DFT results

Q: What does r2SCAN give for sodium at an interstitial site paired with platinum on a lattice site (Na_i–Pt_Si) in c-Si (charge state -1) (remark: such values missed their lab check; the ground state's spin is unsure; one k-point can split like atoms by about 0.3 eV; the frozen core may make Si's shifts 10 to 20% too large)?
A: The initial-state Si 2p core-level binding energy shift relative to the pristine crystal, averaged over 4 atoms at 4.2 Å from the defect center (lower value of 2 inequivalent site types at that distance) is -0.46 eV, the initial-state ΔEB(Si 2p) w.r.t. perfect crystal (one atom at r = 4.2 Å from defect center, higher-valued of 2 site types at this r) is -0.02 eV, the initial-state Si 2p BE shift vs. the perfect crystal (avg. of 2 atoms, 4.7 Å from defect center) is -0.32 eV and the initial-state Si 2p BE shift vs. the perfect crystal (avg. of 2 atoms, 4.8 Å from defect center) is -0.41 eV.

Task: estimate the rev-vdW-DF2 result for CH3CH2OH on Ir(111) with 7.8 preadsorbed Cl atoms per nm² (simulation cell of 1.03 nm² in the surface plane) (remark: the layer rearranges into a higher form than its reference, and a lower one may exist; the search may have missed a lower arrangement of the layer).
Answer: q_ads (Bader) 0.14 e, work function change upon adsorption, ΔΦ -0.70 eV and highest adsorbate normal-mode frequency (harmonic approximation) 3113 cm^-1

Task: estimate the HSE06 result for a vacant oxygen site (Va_O) in rutile TiO2 (#136) (total magnetic moment 0 μB for q = +2 and 1 μB for q = +1) (remark: depends on the cell's size; from an extrapolated curve; such barriers missed their lab check, and real ones can be far lower).
Answer: electron capture barrier Eb (classical, CCD, initial charge state q = +2) 0.07 eV and Marcus barrier height for electron trapping at the defect with charge +2 0.07 eV

Q: What does PBEsol ΔSCF on r2SCAN+rVV10 geometries give for a surface Zn atom (bonded to 4 O; 2.6 Å below the adsorbate-free surface's top heavy atom) beside reacted Zr(NEtMe)4 (turned into C12H33N4Zr (with H from the slab, on Ga and O)) on OH-terminated amorphous InGaZnO4 (6.9 OH nm⁻²) (adsorbed at an areal density of 0.43/nm²) (remark: its lab check passed, but had no case like this; one small patch, and a learned potential made the glass; the surface is metastable, as it has a lower form; other products may be lower)?
A: The ΔBE(Zn 2p3/2) vs. the substrate peak is 0.25 eV.

Task: estimate the HSE06 result for S on O's site next to W on Hf's site in monoclinic HfO2 (P21/c) (in its lowest form at each charge) (remark: not checked against measurements).
Answer: shift of the defect formation energy on -1.5% hydrostatic volume change, q = +2, Fermi level pinned at the valence band maximum -29 meV, shift of the defect formation energy on +1.5% hydrostatic volume change, q = +2, Fermi level pinned at the valence band maximum -27 meV, E_form(ε_biax = -2%) − E_form(ε_biax = 0), (001) plane, q = +2, EF = EV 193 meV, E_form(ε_biax = +2%) − E_form(ε_biax = 0), (001) plane, q = +2, EF = EV -342 meV, change in defect formation energy at -1% strain under uniaxial stress along [100], charge state +2, Fermi level at the VBM -76 meV and change in defect formation energy at +1% strain under uniaxial stress along [100], charge state +2, Fermi level at the VBM 62 meV

Task: estimate the r2SCAN result for an O atom (bonded to 1 In and 3 Ga at 1.90 to 2.24 Å) in amorphous In-Ga oxide (In:Ga = 1:2) (defect-free, quenched sample 3) (remark: such values missed their lab check; a learned potential made the glass).
Answer: ¹⁷O C_Q 1.60 MHz and asymmetry parameter η of the electric field gradient tensor 0.08

Q: What does r2SCAN ΔSCF on r2SCAN+rVV10 geometries give for a surface Zr atom (bonded to 6 O, and to N of the adsorbate; 1.0 Å below the adsorbate-free surface's top heavy atom) beside the adsorbed product of the step O-H* + O-Hf(NEtMe)3* → (O)2Hf(NEtMe)2* + HNEtMe (earlier: Hf(NEtMe)4 binds at O-H and loses NEtMe as HNEtMe) on hydroxylated monoclinic ZrO2(001), with 7.5 bridging OH per nm² (coverage 0.93 per nm²) (remark: its lab check passed, but had no case like this; its calibration, in a metal, may not carry over; the product may have lower forms; less sure for a transition metal in a compound)?
A: The BE(Zr 3d5/2) relative to E_vac of the surface prior to adsorption (single-line experimental calibration) is 186.53 eV.

Q: What does r2SCAN give for an O atom (bonded to 1 In, 1 Ga and 2 Zn; 2.84 Å from the defect) at an O vacancy (charge 0; the missing O was bonded to 3 In and 1 Zn; nearest metals In at 1.9 Å, Zn at 2.3 Å, In at 2.4 Å, In at 2.5 Å and Zn at 2.8 Å) in amorphous In-Ga-Zn oxide (In:Ga:Zn = 2:1:3) (remark: such values missed their lab check; a learned potential made the glass; it may ionize in a larger cell)?
A: The ¹⁷O C_Q is -2.28 MHz and the asymmetry parameter η of the electric field gradient tensor is 0.76.

Q: What does HSE06 on r2SCAN geometries give for an O atom (bonded to 1 Ga and 3 Zn at 1.90 to 2.12 Å) in amorphous Ga-Zn oxide (Ga:Zn = 1:2) (defect-free, quenched sample 6) (remark: such values missed their lab check; a learned potential made the glass; the sign means little, as η is near 1)?
A: The ¹⁷O C_Q is -2.86 MHz.

Task: estimate the HSE06 result for C on Si's site next to Ge on Si's site in α-quartz SiO2 (P3221) (net spin 0 μB at charge 0 and 1 μB at charge -1) (remark: one charge is never the lowest (negative U); from an extrapolated curve; such values missed their lab check).
Answer: Franck–Condon energy EFC in final charge state -1, from the ground-state geometry of initial charge state 0 2.37 eV

Task: estimate the PBEsol on HSE06 geometries result for a phosphorus-on-silicon substitution paired with a phosphorus-on-silicon substitution (P_Si–P_Si) in sinoite (Si2N2O) (charge +1, spin 1/2, about C1 symmetry, nucleus: O with 1 P at 1.50 Å, 2.22 Å from the atom with the most spin) (remark: this charge is never the stable one).
Answer: ¹⁷O A_iso -213 MHz, anisotropic ¹⁷O hyperfine coupling constant b (A∥ = a + 2b) -23.8 MHz, electric quadrupole interaction constant eQV_zz/h of O-17 -4.61 MHz and Voronoi atomic spin population ρ 0.172 electrons

Q: What does RPBE//rev-vdW-DF2 give for CH3CH2CH adsorbed on Si/Ti-terminated Ti5Si3(0001) (remark: the same calculation in rev-vdW-DF2 missed its lab check; the program warned about an electronic state)?
A: The ΔEf [CH4(g)/H2(g) reference] is 2.16 eV.

Task: estimate the LAK on r2SCAN geometries result for Mo_Zn-doped Zn2SnO4 (P4122) at 6.25% site fraction, 1.5×10²¹ Mo/cm³ (periodic supercell, dopant charge state q = 0, site next to 6 O, undoped r2SCAN cell parameters, SOC not included) (remark: the same calculation in HSE06 missed its lab check).
Answer: c-axis optical effective mass of the undoped host at the same electron density in the rigid-band approximation 0.460 mₑ and m*_opt ⊥ c (undoped host, rigid bands, same n) 0.470 mₑ

Q: What does LAK on r2SCAN geometries give for CdTe (F-43m) with Br on 6.25% of the Te sites (9.0×10²⁰ cm⁻³) (periodic array of neutral dopants, at the undoped r2SCAN+rVV10 lattice, no spin-orbit coupling) (remark: the same calculation in HSE06 missed its lab check)?
A: The calculated host band gap change from the same number of free electrons alone (jellium countercharge, no dopant atoms) is -0.008 eV.

Task: estimate the harmonic transition-state theory on rev-vdW-DF2 result for *SiBrI2 → *SiBrI + *I on Mo5Si3(110) (Si-terminated) (remark: this method missed its lab check on barriers; the saddle is mainly another motion than the bond's breaking; further bonds break past the saddle).
Answer: log10 of the rate constant of the forward reaction in s⁻¹ at 200 °C 11.6, log10 of the rate constant of the forward reaction in s⁻¹ at 300 °C 11.8, log10 of the rate constant of the forward reaction in s⁻¹ at 400 °C 12.0 and log10 of the site-normalized backward rate constant in s⁻¹ at unit coverages, 300 °C 3.7

Q: What does r2SCAN+rVV10 give for a bilayer of H-MoSTe (S-Mo-Te from the bottom) in AbA CaC stacking (sites lettered from the bottom, anions in capitals) (remark: not checked against measurements; rough, as the gap is nearly or fully closed)?
A: The VB edge position at Γ relative to E_vac on the upper side is -3.433 eV, the layer 1 contribution to the VBM (layers counted from the bottom) is 98 %, the layer 2 contribution to the VBM (layers counted from the bottom) is 2 %, the CBM at K vs. vacuum (top surface) is -3.443 eV, the layer-projected weight of the conduction band minimum (CBM) on layer 1 from the bottom is 0.00 % and the layer-projected weight of the conduction band minimum (CBM) on layer 2 from the bottom is 100 %.